First-principles data

Q: What does r²SCAN+U give for CaCoO3 in P21/c?
A: The net spin moment is 0.6 μB per atom.

Q: What does r²SCAN+U give for cubic potassium cobalt fluoride K2CoF6 in Fm-3m, cubic?
A: The net spin moment is 0.6 μB per atom.

Q: What does r²SCAN give for Cs2NaLaSb2 in Ibam?
A: The net spin moment is 0.0 μB per atom.

Q: What does GGA-PBE give for cubic cesium rubidium bismuth fluoride Cs2RbBiF6 in Fm-3m, cubic?
A: The net spin moment is 0.0 μB per atom.

Task: estimate the r²SCAN result for tetragonal intermetallic WMn8Ni in P4/m, tetragonal.
Answer: net spin moment 0.3 μB per atom

Task: estimate the r²SCAN+U result for monoclinic lead iron oxide Pb2Fe5O9 in Cm, monoclinic.
Answer: net spin moment 0.0 μB per atom

Task: estimate the r²SCAN+rVV10 result for orthorhombic rubidium indium tin selenide RbInSn2Se6 in Cmcm, orthorhombic.
Answer: net spin moment 0.0 μB per atom

Task: estimate the r²SCAN result for rhombohedral lithium lutetium copper selenide LiLu2CuSe4 in R-3m, rhombohedral.
Answer: net spin moment 0.0 μB per atom